## Sb_Si substitutional defect at the (113) twin boundary in C54-type TiSi2, substituting on the most compressed Si site, one solute atom per 0.72 nm², with a the shortest axis and c the longest
r²SCAN results
remark: not checked against measurements
segregation energy relative to a substitutional site in bulk TiSi2 (negative = favorable segregation): 0.53 eV

## S substituting for Si at the coincidence interface of C54 TiSi2(001) with Ta-terminated WC-type TaN(0001), solute coverage of one atom per 1.38 nm², surface unit cells matched 7:19, relative rotation 4.2°, -1.2% and -1.8% strain on TaN, a < b < c setting
r²SCAN results
remark: not checked against measurements; an idealized interface, with no sites tried inside the TaN; the host has moments that may be an artifact
minimum segregation energy over all sites, relative to a substitutional site in bulk TiSi2 (negative if bound): -1.35 eV

## Si substituting for Ti at the metastable form of the coincidence interface of C54 TiSi2(001) with N-terminated wurtzite AlN(000-1), substituting on the most open Ti site, one antisite atom per 0.79 nm², matched at 4:9 surface cells, rotated by 0.1°, AlN strained by 2.5% and 1.9%, with a the shortest axis and c the longest
r²SCAN results
remark: not checked against measurements; an idealized interface, with no sites tried inside the AlN; the clean interface may be only metastable
segregation energy relative to a substitutional site in bulk TiSi2 (negative = favorable segregation): -2.68 eV

## P substituting for Ti at the coincidence interface of C54 TiSi2(001) with Si-terminated 3C-SiC(111), substituting for Ti 1.0 Å from the interface plane, one solute atom per 0.59 nm², matched at 3:7 surface cells, rotated by 10.7°, SiC strained by 1.6% and 1%, with a the shortest axis and c the longest
r²SCAN results
remark: not checked against measurements; an idealized interface, with no sites tried inside the SiC; the two sides sheared, so it depends on the coverage; the solute relaxes over 1 Å off that site
segregation energy relative to a substitutional site in bulk TiSi2 (negative = favorable segregation): -2.91 eV

## As substituting for Si at the coherent interface of C54 TiSi2(001) with O-terminated α-quartz SiO2(0001), one solute atom per 0.59 nm², matched at 1:1 surface cells, rotated by 0.1°, SiO2 strained by -2.9% and -3.4%, with a the shortest axis and c the longest
PBEsol results
remark: not checked against measurements; an idealized interface, with no sites tried inside the SiO2
minimum segregation energy over all sites, relative to a substitutional site in bulk TiSi2 (negative if bound): -0.44 eV

## Si substituting for Ti at the coincidence interface of C54 TiSi2(001) with bcc Ta(110), substituting on the most open Ti site, one antisite atom per 1.18 nm², matched at 6:15 surface cells, rotated by 10.7°, Ta strained by 1.6% and 0.2%, with a the shortest axis and c the longest
r²SCAN results
remark: not checked against measurements; an idealized interface, with no sites tried inside the Ta
segregation energy relative to a substitutional site in bulk TiSi2 (negative = favorable segregation): -3.24 eV

## As substituting for Si at the coincidence interface of C54 TiSi2(001) with two sheets of graphene, substituting on the most compressed Si site, one solute atom per 0.59 nm², matched at 1:4 surface cells, rotated by 0.1°, graphene strained by -2.8% and -3.4%, with a the shortest axis and c the longest
r²SCAN+rVV10 results
remark: not checked against measurements; an idealized interface, with no sites tried inside the graphene
segregation energy relative to a substitutional site in bulk TiSi2 (negative = favorable segregation): 0.30 eV

## Ti substituting for Si at the metastable form of the coincidence interface of C54 TiSi2(001) with N-terminated TiN(111), substituting on the most open Si site, one antisite atom per 1.38 nm², matched at 7:19 surface cells, rotated by 4.2°, TiN strained by -3.1% and -3.6%, with a the shortest axis and c the longest
r²SCAN results
remark: not checked against measurements; an idealized interface, with no sites tried inside the TiN; the clean interface may be only metastable
segregation energy relative to a substitutional site in bulk TiSi2 (negative = favorable segregation): -1.30 eV

## Ti substituting for Si at the coincidence interface of C54 TiSi2(001) with Ru(0001), one antisite atom per 0.79 nm², matched at 1:3 surface cells, rotated by 29.9°, Ru strained by 2% and 1.4%, with a the shortest axis and c the longest
RPBE results
remark: not checked against measurements; an idealized interface, with no sites tried inside the Ru
minimum segregation energy over all sites, relative to a substitutional site in bulk TiSi2 (negative if bound): -0.70 eV